{"formula": "Mo(110) (clean) vs. a-SiO2 (4.1 OH nm⁻²)", "case": "initial uptake of WF6 with no inhibitor, precursor at 10 Pa", "xc": "transition-state theory on r²SCAN+rVV10 (no better than guessing on published processes)", "remark": "this method missed its lab check on sticking probabilities; first steps on ideal surfaces, not a film's selectivity; one patch of a glass that a learned potential made; the slab has a lower form; this approach missed its lab check on selectivity; uptake on Mo(110) may be too high", "log10 of the Mo(110)/SiO2 uptake rate ratio at 250 °C": 4.8, "log10 of the Mo(110)/SiO2 uptake rate ratio at 400 °C": 4.9, "log10 of the Mo(110)/SiO2 uptake rate ratio at 550 °C": 4.8}